Relaxed structures from a DFT study of GeH4 adsorbed on bare rutile TiO2(110)

They can include metastable forms and reference structures, such as a clean host or a free molecule. Learned potentials proposed many of the starting structures, and made any amorphous part.

A slab (GeH16O78Ti36), relaxed in r2SCAN+rVV10 with the first 54 atoms held:
131
Lattice="10.9719 0 0 3.3121 10.4601 0 0 0 27" pbc="T T F"
H 0.693 0.504 5
H 3.074 2.247 5
H 5.455 3.991 5
H 7.835 5.734 5
H 10.216 7.477 5
H 12.597 9.221 5
H 6.201 1.511 5.433
O 2.484 1.582 5.391
O 4.865 3.325 5.391
H 8.581 3.255 5.433
H 10.962 4.998 5.433
O 7.245 5.068 5.391
H 2.371 6.741 5.433
O 9.626 6.812 5.391
H 4.751 8.485 5.433
O 12.007 8.555 5.391
H 7.132 10.228 5.433
O 3.415 10.299 5.391
O 6.676 0.872 6.001
O 9.057 2.615 6.001
O 11.438 4.358 6.001
O 2.846 6.102 6.001
O 5.227 7.845 6.001
O 7.608 9.588 6.001
Ti 0 0 7.27
Ti 5.486 0 7.27
O 9.032 0.152 7.27
O 4.321 1.591 7.27
Ti 2.381 1.743 7.27
Ti 7.867 1.743 7.27
O 11.413 1.895 7.27
O 6.701 3.335 7.27
Ti 4.761 3.487 7.27
Ti 10.247 3.487 7.27
O 2.821 3.639 7.27
O 9.082 5.078 7.27
Ti 1.656 5.23 7.27
Ti 7.142 5.23 7.27
O 5.202 5.382 7.27
O 11.463 6.821 7.27
Ti 4.037 6.973 7.27
Ti 9.523 6.973 7.27
O 7.583 7.125 7.27
O 2.871 8.565 7.27
Ti 6.417 8.717 7.27
Ti 11.903 8.717 7.27
O 9.963 8.869 7.27
O 5.252 10.308 7.27
O 6.676 0.872 8.538
O 9.057 2.615 8.538
O 11.438 4.358 8.538
O 2.846 6.102 8.538
O 5.227 7.845 8.538
O 7.608 9.588 8.538
O 2.4 1.73 9.307
O 4.782 3.475 9.307
O 7.162 5.218 9.307
O 9.545 6.962 9.306
O 11.928 8.707 9.31
O 3.33 10.445 9.311
Ti 1.223 0.832 10.472
Ti 3.606 2.578 10.463
O 2.432 4.178 10.549
Ti 5.991 4.322 10.467
O 4.814 5.922 10.549
Ti 8.373 6.069 10.464
O 7.197 7.666 10.549
Ti 10.758 7.813 10.469
Ti 13.133 9.554 10.485
O 8.643 0.694 10.558
O 4.738 1.029 10.561
O 11.024 2.437 10.552
O 7.12 2.774 10.561
O 9.502 4.518 10.561
O 11.882 6.259 10.564
O 3.291 8.002 10.572
O 9.574 9.41 10.552
O 5.671 9.746 10.564
Ti 6.705 0.841 10.684
Ti 9.088 2.585 10.684
Ti 11.467 4.328 10.686
Ti 2.878 6.068 10.685
Ti 5.259 7.813 10.685
Ti 7.639 9.558 10.687
O 0.021 0.001 11.849
O 2.398 1.739 11.843
O 4.776 3.48 11.845
O 7.157 5.224 11.846
O 9.535 6.965 11.844
O 11.909 8.706 11.848
O 6.687 0.861 12.527
O 9.074 2.61 12.527
O 11.458 4.341 12.531
O 2.871 6.068 12.527
O 5.262 7.818 12.527
O 7.629 9.57 12.531
Ti 2.398 1.732 13.637
Ti 4.777 3.474 13.639
Ti 7.161 5.221 13.639
Ti 9.541 6.962 13.637
Ti 11.923 8.705 13.653
Ti 3.33 10.445 13.658
O 9.074 0.105 13.918
O 2.868 8.58 13.888
O 4.313 1.621 13.963
Ti 7.879 1.739 14.001
O 11.467 1.848 13.96
O 6.69 3.363 13.964
Ti 10.267 3.474 14.014
O 2.872 3.587 13.973
O 9.068 5.103 13.964
Ti 1.674 5.217 14.015
O 5.251 5.328 13.973
O 11.447 6.842 13.952
Ti 4.059 6.956 14.004
O 7.629 7.07 13.974
Ti 6.436 8.704 14.015
O 10.005 8.812 13.961
O 5.249 10.338 13.951
Ti 8.817 10.447 14.015
O 6.707 0.851 15.076
O 9.08 2.587 15.075
O 11.454 4.347 15.08
O 2.857 6.107 15.076
O 5.229 7.846 15.077
O 7.625 9.577 15.08
H 14.179 10.281 16.045
H 12.177 8.803 16.094
Ge 13.024 9.777 16.926
H 8.861 0.493 17.353
H 13.627 9.01 18.089

A slab (GeH16O78Ti36), relaxed in r2SCAN+rVV10 with the first 54 atoms held:
131
Lattice="10.9719 0 0 3.3121 10.4601 0 0 0 27" pbc="T T F"
H 0.693 0.504 5
H 3.074 2.247 5
H 5.455 3.991 5
H 7.835 5.734 5
H 10.216 7.477 5
H 12.597 9.221 5
H 6.201 1.511 5.433
O 2.484 1.582 5.391
O 4.865 3.325 5.391
H 8.581 3.255 5.433
H 10.962 4.998 5.433
O 7.245 5.068 5.391
H 2.371 6.741 5.433
O 9.626 6.812 5.391
H 4.751 8.485 5.433
O 12.007 8.555 5.391
H 7.132 10.228 5.433
O 3.415 10.299 5.391
O 6.676 0.872 6.001
O 9.057 2.615 6.001
O 11.438 4.358 6.001
O 2.846 6.102 6.001
O 5.227 7.845 6.001
O 7.608 9.588 6.001
Ti 0 0 7.27
Ti 5.486 0 7.27
O 9.032 0.152 7.27
O 4.321 1.591 7.27
Ti 2.381 1.743 7.27
Ti 7.867 1.743 7.27
O 11.413 1.895 7.27
O 6.701 3.335 7.27
Ti 4.761 3.487 7.27
Ti 10.247 3.487 7.27
O 2.821 3.639 7.27
O 9.082 5.078 7.27
Ti 1.656 5.23 7.27
Ti 7.142 5.23 7.27
O 5.202 5.382 7.27
O 11.463 6.821 7.27
Ti 4.037 6.973 7.27
Ti 9.523 6.973 7.27
O 7.583 7.125 7.27
O 2.871 8.565 7.27
Ti 6.417 8.717 7.27
Ti 11.903 8.717 7.27
O 9.963 8.869 7.27
O 5.252 10.308 7.27
O 6.676 0.872 8.538
O 9.057 2.615 8.538
O 11.438 4.358 8.538
O 2.846 6.102 8.538
O 5.227 7.845 8.538
O 7.608 9.588 8.538
O 2.399 1.727 9.31
O 4.781 3.473 9.306
O 7.163 5.217 9.307
O 9.544 6.96 9.307
O 11.926 8.705 9.306
O 3.337 10.449 9.31
Ti 1.231 0.834 10.485
Ti 3.605 2.573 10.47
Ti 5.988 4.319 10.463
O 4.813 5.92 10.548
Ti 8.373 6.064 10.467
O 7.196 7.665 10.549
Ti 10.756 7.81 10.464
O 9.578 9.409 10.549
Ti 13.14 9.555 10.47
O 8.643 0.693 10.551
O 4.741 1.028 10.565
O 11.024 2.436 10.558
O 7.12 2.772 10.561
O 2.433 4.18 10.552
O 9.501 4.517 10.561
O 11.883 6.26 10.561
O 3.292 8.002 10.565
O 5.672 9.745 10.573
Ti 6.708 0.839 10.686
Ti 9.088 2.582 10.684
Ti 11.47 4.326 10.684
Ti 2.878 6.069 10.686
Ti 5.26 7.81 10.685
Ti 7.642 9.554 10.685
O 2.402 1.744 11.848
O 4.779 3.482 11.843
O 7.157 5.223 11.845
O 9.538 6.967 11.845
O 11.916 8.708 11.843
O 3.318 10.449 11.848
O 6.699 0.852 12.531
O 9.069 2.603 12.527
O 11.456 4.351 12.527
O 2.868 6.082 12.531
O 5.253 7.809 12.527
O 7.644 9.56 12.527
Ti 4.779 3.474 13.637
Ti 7.159 5.216 13.639
Ti 9.543 6.962 13.639
Ti 11.922 8.705 13.637
Ti 2.4 1.728 13.656
Ti 3.334 10.446 13.655
O 11.457 1.847 13.92
O 5.25 10.322 13.884
O 9.074 0.094 13.961
O 4.319 1.621 13.95
Ti 7.886 1.729 14.014
O 6.694 3.363 13.963
Ti 10.261 3.481 14.002
O 2.876 3.59 13.96
O 9.072 5.105 13.963
Ti 1.676 5.217 14.014
O 5.254 5.329 13.974
O 11.45 6.845 13.963
Ti 4.056 6.96 14.015
O 7.633 7.07 13.973
O 2.856 8.584 13.951
Ti 6.441 8.697 14.004
O 10.01 8.812 13.974
Ti 8.818 10.447 14.015
O 6.694 0.86 15.08
O 9.088 2.593 15.076
O 11.461 4.331 15.076
O 2.864 6.089 15.08
O 5.238 7.851 15.076
O 7.611 9.589 15.076
H 0.267 0.066 16.078
H 2.275 1.538 16.055
Ge 1.103 1.043 16.919
H 11.22 2.22 17.328
H 1.683 0.277 18.095

A slab (GeH16O78Ti36), relaxed in r2SCAN+rVV10 with the first 54 atoms held:
131
Lattice="10.9719 0 0 3.3121 10.4601 0 0 0 27" pbc="T T F"
H 0.693 0.504 5
H 3.074 2.247 5
H 5.455 3.991 5
H 7.835 5.734 5
H 10.216 7.477 5
H 12.597 9.221 5
H 6.201 1.511 5.433
O 2.484 1.582 5.391
O 4.865 3.325 5.391
H 8.581 3.255 5.433
H 10.962 4.998 5.433
O 7.245 5.068 5.391
H 2.371 6.741 5.433
O 9.626 6.812 5.391
H 4.751 8.485 5.433
O 12.007 8.555 5.391
H 7.132 10.228 5.433
O 3.415 10.299 5.391
O 6.676 0.872 6.001
O 9.057 2.615 6.001
O 11.438 4.358 6.001
O 2.846 6.102 6.001
O 5.227 7.845 6.001
O 7.608 9.588 6.001
Ti 0 0 7.27
Ti 5.486 0 7.27
O 9.032 0.152 7.27
O 4.321 1.591 7.27
Ti 2.381 1.743 7.27
Ti 7.867 1.743 7.27
O 11.413 1.895 7.27
O 6.701 3.335 7.27
Ti 4.761 3.487 7.27
Ti 10.247 3.487 7.27
O 2.821 3.639 7.27
O 9.082 5.078 7.27
Ti 1.656 5.23 7.27
Ti 7.142 5.23 7.27
O 5.202 5.382 7.27
O 11.463 6.821 7.27
Ti 4.037 6.973 7.27
Ti 9.523 6.973 7.27
O 7.583 7.125 7.27
O 2.871 8.565 7.27
Ti 6.417 8.717 7.27
Ti 11.903 8.717 7.27
O 9.963 8.869 7.27
O 5.252 10.308 7.27
O 6.676 0.872 8.538
O 9.057 2.615 8.538
O 11.438 4.358 8.538
O 2.846 6.102 8.538
O 5.227 7.845 8.538
O 7.608 9.588 8.538
O 2.397 1.729 9.31
O 4.78 3.474 9.306
O 7.162 5.219 9.307
O 9.542 6.961 9.307
O 11.925 8.706 9.306
O 3.336 10.451 9.31
Ti 1.229 0.836 10.485
Ti 3.604 2.575 10.47
Ti 5.987 4.321 10.464
Ti 8.37 6.067 10.467
Ti 10.755 7.811 10.464
Ti 13.138 9.557 10.47
O 8.643 0.694 10.554
O 4.74 1.029 10.562
O 11.024 2.437 10.562
O 7.118 2.773 10.56
O 2.432 4.18 10.554
O 9.5 4.518 10.56
O 4.813 5.922 10.55
O 11.883 6.262 10.559
O 7.195 7.665 10.55
O 3.291 8.002 10.563
O 9.576 9.41 10.55
O 5.671 9.746 10.569
Ti 6.707 0.84 10.686
Ti 9.085 2.585 10.685
Ti 11.468 4.329 10.685
Ti 2.877 6.07 10.686
Ti 5.257 7.813 10.684
Ti 7.64 9.556 10.684
O 2.405 1.74 11.848
O 4.779 3.482 11.843
O 7.157 5.223 11.845
O 9.538 6.967 11.845
O 11.915 8.708 11.843
O 3.321 10.445 11.848
O 6.695 0.855 12.531
O 9.062 2.608 12.527
O 11.453 4.359 12.527
O 2.866 6.086 12.531
O 5.25 7.817 12.527
O 7.637 9.565 12.527
Ti 4.778 3.476 13.637
Ti 7.157 5.218 13.639
Ti 9.541 6.964 13.639
Ti 11.921 8.707 13.637
Ti 2.395 1.734 13.656
Ti 3.329 10.452 13.656
O 11.451 1.855 13.894
O 5.245 10.33 13.911
O 9.071 0.097 13.959
O 4.316 1.624 13.953
Ti 7.883 1.732 14.015
O 6.692 3.365 13.966
Ti 10.26 3.482 14.004
O 2.874 3.593 13.959
O 9.069 5.108 13.965
Ti 1.673 5.22 14.015
O 5.252 5.332 13.971
O 11.448 6.848 13.966
Ti 4.053 6.963 14.014
O 7.63 7.073 13.971
O 2.853 8.588 13.953
Ti 6.44 8.698 14.002
O 10.008 8.815 13.971
Ti 8.816 10.45 14.014
O 6.692 0.862 15.08
O 9.088 2.593 15.076
O 11.461 4.331 15.076
O 2.862 6.092 15.08
O 5.237 7.851 15.076
O 7.61 9.588 15.076
H 0.162 0.172 16.063
H 2.17 1.645 16.069
Ge 1.334 0.676 16.921
H 5.505 9.963 17.339
H 0.759 1.453 18.09

A slab (GeH16O78Ti36), relaxed in r2SCAN+rVV10 with the first 54 atoms held:
131
Lattice="10.9719 0 0 3.3121 10.4601 0 0 0 27" pbc="T T F"
H 0.693 0.504 5
H 3.074 2.247 5
H 5.455 3.991 5
H 7.835 5.734 5
H 10.216 7.477 5
H 12.597 9.221 5
H 6.201 1.511 5.433
O 2.484 1.582 5.391
O 4.865 3.325 5.391
H 8.581 3.255 5.433
H 10.962 4.998 5.433
O 7.245 5.068 5.391
H 2.371 6.741 5.433
O 9.626 6.812 5.391
H 4.751 8.485 5.433
O 12.007 8.555 5.391
H 7.132 10.228 5.433
O 3.415 10.299 5.391
O 6.676 0.872 6.001
O 9.057 2.615 6.001
O 11.438 4.358 6.001
O 2.846 6.102 6.001
O 5.227 7.845 6.001
O 7.608 9.588 6.001
Ti 0 0 7.27
Ti 5.486 0 7.27
O 9.032 0.152 7.27
O 4.321 1.591 7.27
Ti 2.381 1.743 7.27
Ti 7.867 1.743 7.27
O 11.413 1.895 7.27
O 6.701 3.335 7.27
Ti 4.761 3.487 7.27
Ti 10.247 3.487 7.27
O 2.821 3.639 7.27
O 9.082 5.078 7.27
Ti 1.656 5.23 7.27
Ti 7.142 5.23 7.27
O 5.202 5.382 7.27
O 11.463 6.821 7.27
Ti 4.037 6.973 7.27
Ti 9.523 6.973 7.27
O 7.583 7.125 7.27
O 2.871 8.565 7.27
Ti 6.417 8.717 7.27
Ti 11.903 8.717 7.27
O 9.963 8.869 7.27
O 5.252 10.308 7.27
O 6.676 0.872 8.538
O 9.057 2.615 8.538
O 11.438 4.358 8.538
O 2.846 6.102 8.538
O 5.227 7.845 8.538
O 7.608 9.588 8.538
O 2.399 1.73 9.306
O 4.782 3.475 9.307
O 7.162 5.218 9.307
O 9.544 6.963 9.306
O 11.927 8.708 9.311
O 3.329 10.446 9.311
Ti 1.223 0.832 10.47
Ti 3.607 2.577 10.464
O 2.432 4.178 10.55
Ti 5.99 4.323 10.467
O 4.814 5.922 10.55
Ti 8.374 6.068 10.464
Ti 10.758 7.813 10.47
Ti 13.132 9.553 10.485
O 8.643 0.694 10.561
O 4.737 1.029 10.56
O 11.024 2.437 10.553
O 7.12 2.774 10.56
O 9.502 4.519 10.56
O 11.882 6.259 10.563
O 7.196 7.667 10.55
O 3.291 8.003 10.569
O 9.575 9.41 10.553
O 5.672 9.746 10.563
Ti 6.705 0.841 10.685
Ti 9.087 2.586 10.685
Ti 11.468 4.327 10.686
Ti 2.877 6.069 10.684
Ti 5.259 7.813 10.684
Ti 7.639 9.557 10.686
O 2.398 1.739 11.843
O 4.776 3.479 11.845
O 7.157 5.223 11.845
O 9.535 6.965 11.843
O 11.912 8.702 11.848
O 3.336 10.457 11.849
O 6.681 0.864 12.527
O 9.072 2.615 12.527
O 11.458 4.342 12.531
O 2.87 6.074 12.527
O 5.257 7.822 12.527
O 7.627 9.572 12.531
Ti 2.397 1.732 13.637
Ti 4.776 3.475 13.639
Ti 7.161 5.221 13.639
Ti 9.54 6.963 13.637
Ti 11.92 8.709 13.656
Ti 3.326 10.451 13.657
O 9.071 0.111 13.895
O 2.864 8.586 13.911
O 4.311 1.622 13.966
Ti 7.879 1.738 14.004
O 11.465 1.85 13.959
O 6.689 3.364 13.965
Ti 10.264 3.476 14.015
O 2.871 3.589 13.972
O 9.067 5.105 13.966
Ti 1.672 5.219 14.014
O 5.25 5.329 13.971
O 11.445 6.844 13.953
Ti 4.059 6.955 14.002
O 7.627 7.071 13.972
Ti 6.435 8.707 14.014
O 10.003 8.814 13.96
O 5.247 10.34 13.953
Ti 8.815 10.449 14.015
O 6.707 0.85 15.076
O 9.08 2.587 15.076
O 11.454 4.349 15.08
O 2.857 6.107 15.076
O 5.229 7.845 15.076
O 7.623 9.578 15.08
H 12.074 8.894 16.069
H 14.082 10.364 16.064
Ge 13.251 9.395 16.921
H 3.14 8.221 17.33
H 12.686 10.171 18.096

A slab (GeH16O78Ti36), relaxed in r2SCAN+rVV10 with the first 54 atoms held:
131
Lattice="10.9719 0 0 3.3121 10.4601 0 0 0 27" pbc="T T F"
H 0.693 0.504 5
H 3.074 2.247 5
H 5.455 3.991 5
H 7.835 5.734 5
H 10.216 7.477 5
H 12.597 9.221 5
H 6.201 1.511 5.433
O 2.484 1.582 5.391
O 4.865 3.325 5.391
H 8.581 3.255 5.433
H 10.962 4.998 5.433
O 7.245 5.068 5.391
H 2.371 6.741 5.433
O 9.626 6.812 5.391
H 4.751 8.485 5.433
O 12.007 8.555 5.391
H 7.132 10.228 5.433
O 3.415 10.299 5.391
O 6.676 0.872 6.001
O 9.057 2.615 6.001
O 11.438 4.358 6.001
O 2.846 6.102 6.001
O 5.227 7.845 6.001
O 7.608 9.588 6.001
Ti 0 0 7.27
Ti 5.486 0 7.27
O 9.032 0.152 7.27
O 4.321 1.591 7.27
Ti 2.381 1.743 7.27
Ti 7.867 1.743 7.27
O 11.413 1.895 7.27
O 6.701 3.335 7.27
Ti 4.761 3.487 7.27
Ti 10.247 3.487 7.27
O 2.821 3.639 7.27
O 9.082 5.078 7.27
Ti 1.656 5.23 7.27
Ti 7.142 5.23 7.27
O 5.202 5.382 7.27
O 11.463 6.821 7.27
Ti 4.037 6.973 7.27
Ti 9.523 6.973 7.27
O 7.583 7.125 7.27
O 2.871 8.565 7.27
Ti 6.417 8.717 7.27
Ti 11.903 8.717 7.27
O 9.963 8.869 7.27
O 5.252 10.308 7.27
O 6.676 0.872 8.538
O 9.057 2.615 8.538
O 11.438 4.358 8.538
O 2.846 6.102 8.538
O 5.227 7.845 8.538
O 7.608 9.588 8.538
O 2.407 1.725 9.31
O 4.782 3.47 9.31
O 7.162 5.218 9.309
O 9.543 6.963 9.311
O 11.924 8.701 9.311
O 3.336 10.44 9.309
O 8.647 0.704 10.549
Ti 1.21 0.861 10.466
O 11.021 2.438 10.527
Ti 3.595 2.599 10.473
O 2.425 4.179 10.545
Ti 11.46 4.346 10.547
Ti 5.965 4.356 10.469
O 4.804 5.923 10.548
Ti 8.352 6.091 10.47
Ti 10.727 7.84 10.474
Ti 13.116 9.571 10.468
Ti 6.687 0.856 10.605
O 4.749 1.027 10.572
Ti 9.062 2.598 10.564
O 7.129 2.772 10.567
O 9.508 4.515 10.553
Ti 2.863 6.092 10.607
O 11.877 6.247 10.572
O 7.19 7.67 10.563
O 3.288 7.994 10.568
O 9.577 9.418 10.55
O 5.675 9.74 10.582
Ti 5.245 7.835 10.659
Ti 7.619 9.572 10.66
O 2.389 1.738 11.855
O 4.774 3.48 11.855
O 7.151 5.225 11.85
O 9.534 6.972 11.856
O 11.916 8.718 11.856
O 3.323 10.458 11.851
O 6.718 0.856 12.549
O 9.098 2.617 12.547
O 11.462 4.298 12.545
O 2.859 6.069 12.544
O 5.242 7.816 12.559
O 7.638 9.569 12.56
Ti 2.396 1.731 13.646
Ti 4.78 3.469 13.646
Ti 7.164 5.204 13.639
Ti 9.544 6.959 13.648
Ti 11.921 8.704 13.645
Ti 3.331 10.44 13.639
Ti 10.278 3.473 13.708
Ti 7.769 1.647 13.93
O 9.092 5.062 13.925
Ti 1.786 5.279 13.918
O 9.08 0.117 14.008
O 4.307 1.607 13.979
O 11.439 1.861 13.995
O 6.707 3.339 13.961
O 2.858 3.593 13.984
O 5.253 5.323 13.992
O 11.47 6.832 13.956
Ti 4.101 6.984 14.007
O 7.636 7.055 14
O 2.867 8.587 13.975
Ti 6.434 8.693 14.008
O 10.008 8.809 13.995
O 5.239 10.333 13.982
Ti 8.766 10.406 14.01
O 6.69 0.849 15.088
O 9.074 2.633 15.143
O 11.426 4.381 15.135
O 2.858 6.088 15.084
O 5.249 7.832 15.105
O 7.615 9.563 15.106
H 9.481 2.1 15.832
H 9.894 6.248 16.329
Ge 10.875 5.117 16.669
H 12.111 5.656 17.367
H 10.167 4.022 17.453
